Calculated properties

According to ωB97M-V/SMD//B3LYP-D4, the second transition state in the aqueous cleavage of the Si-O bond of Si(OSi(OH)3)(OH)2-OSi(OH)3 (a cluster model of SiO2) by F⁻ (3 further explicit waters, etchant at 1 mol/L, associative path; at this point: Si-O breaks) has a Si–O(leaving group) Wiberg bond index of 0.18, a partial charge on the central Si from IAO population analysis of 1.96 e and an IAO atomic charge on the departing O atom of -1.06 e.
According to ωB97M-V/SMD//B3LYP-D4, the second transition state in the aqueous cleavage of the Si-O bond of Si(OSiH3)F2-OSiH3 (a cluster model of SiO2) by OH⁻ with N(CH3)4⁺ (3 further explicit waters, etchant at 1 mol/L, its parts already together, associative path; at this point: Si-O breaks) has a Si–O(leaving group) Wiberg bond index of 0.14, a partial charge on the central Si from IAO population analysis of 2.01 e and an IAO atomic charge on the departing O atom of -1.05 e.
According to ωB97M-V/SMD//B3LYP-D4, transition state 1 in the aqueous-phase Si–O scission of the SiO2 model cluster Si(OSiH3)2(OH)-OH by H3PO4 (3 further explicit waters, etchant at 1 mol/L, associative path; at this point: Si-O forms) has a Si–O(leaving group) Wiberg bond index of 0.67, a partial charge on the central Si from IAO population analysis of 1.90 e, an IAO atomic charge on the departing O atom of -0.84 e and a WBI of the forming Si–O bond of 0.22.
According to ωB97M-V/SMD//B3LYP-D4, the intermediate in the aqueous cleavage of the Si-O bond of Si(OSiH3)2Cl-OSiH3 (a cluster model of SiO2) by acid hydrolysis with H3O⁺ (3 further explicit waters, etchant at 1 mol/L, associative path; at this point: adduct) has a Si–O(leaving group) Wiberg bond index of 0.67, a partial charge on the central Si from IAO population analysis of 1.78 e and an IAO atomic charge on the departing O atom of -0.99 e.
At the ωB97M-V/SMD//B3LYP-D4 level, the first intermediate in the aqueous cleavage of the Si-O bond of SiF3-OSiH3 (a cluster model of SiO2) by water (helped by NH3) (3 further explicit waters, etchant at 1 mol/L, associative path; at this point: adduct) shows a Si–O(leaving group) Wiberg bond index of 0.70, a partial charge on the central Si from IAO population analysis of 2.02 e and an IAO atomic charge on the departing O atom of -1.03 e.
According to ωB97M-V/SMD//B3LYP-D4, the second transition state in the aqueous cleavage of the Si-O bond of Si(CH2NH2)(OH)2-OSiH3 (a cluster model of a low-k film or a silane's monolayer) by F⁻ (3 further explicit waters, etchant at 1 mol/L, associative path; at this point: Si-O breaks) has a Si–O(leaving group) Wiberg bond index of 0.21, a partial charge on the central Si from IAO population analysis of 1.83 e and an IAO atomic charge on the departing O atom of -1.04 e.
At the ωB97M-V/SMD//B3LYP-D4 level, the first intermediate in the aqueous cleavage of the Si-O bond of Si(OSi(OH)3)2F-OSi(OH)3 (a cluster model of SiO2) by HF (3 further explicit waters, etchant at 1 mol/L, associative path; at this point: adduct) shows a Si–O(leaving group) Wiberg bond index of 0.65, a partial charge on the central Si from IAO population analysis of 1.97 e and an IAO atomic charge on the departing O atom of -1.02 e.
According to ωB97M-V/SMD//B3LYP-D4, the second transition state in the aqueous cleavage of the Si-O bond of Si(OSiH3)(OH)2-OSiH3 (a cluster model of SiO2) by HF (4 further explicit waters, etchant at 1 mol/L, associative path; at this point: H transfer) has a Si–O(leaving group) Wiberg bond index of 0.67, a partial charge on the central Si from IAO population analysis of 1.92 e and an IAO atomic charge on the departing O atom of -1.01 e.
At the ωB97M-V/SMD//B3LYP-D4 level, the second transition state in the aqueous cleavage of the Si-O bond of Si(OSiH3)F2-OSiH3 (a cluster model of SiO2) by water (helped by H2PO4⁻) (3 further explicit waters, etchant at 1 mol/L, associative path; at this point: H transfer) shows a Si–O(leaving group) Wiberg bond index of 0.71, a partial charge on the central Si from IAO population analysis of 1.95 e and an IAO atomic charge on the departing O atom of -1.01 e.
At the ωB97M-V/SMD//B3LYP-D4 level, the second intermediate in the aqueous cleavage of the Si-O bond of Si(OH)2-O in the ring Si(OH)2O(SiH2O)4 (a cluster model of SiO2) by HF with H3O⁺ (3 further explicit waters, etchant at 1 mol/L, its parts already together, associative path; at this point: adduct) shows a Si–O(leaving group) Wiberg bond index of 0.68, a partial charge on the central Si from IAO population analysis of 1.93 e, an IAO atomic charge on the departing O atom of -1.02 e and a WBI of the newly formed Si–F bond of 0.52.
At the ωB97M-V/SMD//B3LYP-D4 level, the first transition state in the aqueous cleavage of the Si-O bond of Si(OSiH3)2(NH2)-OSiH3 (a cluster model of silicon oxynitride) by acid hydrolysis with H3O⁺ (3 further explicit waters, etchant at 1 mol/L, associative path; at this point: Si-O forms) shows a Si–O(leaving group) Wiberg bond index of 0.75, a partial charge on the central Si from IAO population analysis of 1.90 e, an IAO atomic charge on the departing O atom of -1.01 e and a WBI of the forming Si–O bond of 0.19.
At the ωB97M-V/SMD//B3LYP-D4 level, the first intermediate in the aqueous cleavage of the Si-O bond of Si(OH)3-OSi(OH)3 (a cluster model of SiO2) by H3PO4 (3 further explicit waters, etchant at 1 mol/L, associative path; at this point: adduct) shows a Si–O(leaving group) Wiberg bond index of 0.66, a partial charge on the central Si from IAO population analysis of 1.88 e and an IAO atomic charge on the departing O atom of -1.02 e.